We ran r2SCAN on InAlF₄ (space group C2/c, #15) (remark: doubtful) and found that its hole conductivity effective mass (directional harmonic mean) is 1.185 m_0.